Al4NPAs2 (space group I-42m, No. 121) was studied in rSCAN (remark: doubtful), where its hole effective mass (harmonic mean over directions) equals 0.376 m_e. AsSBr (space group P2_1/m, No. 11) was studied in r2SCAN+D3(BJ), where its hole effective mass (harmonic mean over directions) equals 1.143 m_e. the francium arsenide Fr2As3 (space group Fmmm, No. 69) was studied in HSE06, where its hole effective mass (harmonic mean over directions) equals 0.626 m_e. TlTaF6 (space group R-3m) was studied in PBEsol, where its hole effective mass (harmonic mean over directions) equals 1.359 m_e, its isotropic shear modulus μ (Hill approximation) equals 6.74 GPa, its modulus of elasticity (Hill average) equals 17.97 GPa, its elastic stiffness c11 equals 33.72 GPa and its elastic stiffness c12 equals 17.61 GPa. Within r2SCAN+rVV10, Bi2S2Te (space group R-3m, No. 166) is found to have a hole effective mass (harmonic mean over directions) of 0.911 m_e. AcZnPO (space group P4/nmm, No. 129) was studied in mBEEF, where its hole effective mass (harmonic mean over directions) equals 0.447 m_e. Within MS2, SrScAgTe3 (space group P21/m) is found to have a hole effective mass (harmonic mean over directions) of 0.363 m_e. A 2D sheet of H4NI (space group P4/nmm, No. 129) (1-layer-thick film) was studied in BEEF-vdW, where its hole effective mass (harmonic mean over directions) equals 6.146 m_e. Within SCAN, the lithium palladium iodide Li2PdI6 (space group P-31m, No. 162) is found to have a hole effective mass (harmonic mean over directions) of 0.686 m_e. Within PBEsol, the magnesium beryllium zinc telluride MgBeZn2Te4 (space group P3m1, No. 156) is found to have a hole effective mass (harmonic mean over directions) of 0.320 m_e, an isotropic shear modulus μ (Hill approximation) of 20.64 GPa, a modulus of elasticity (Hill average) of 54.07 GPa, an elastic stiffness c11 of 76.24 GPa and an elastic stiffness c12 of 33.53 GPa. Within PBEsol, HfSnO4 (space group I41/amd) (remark: doubtful) is found to have a hole effective mass (harmonic mean over directions) of 1.087 m_e. Within SCAN+rVV10, Mg2Al2S3Te2 (space group P-3m1, No. 164) is found to have a hole effective mass (harmonic mean over directions) of 0.355 m_e.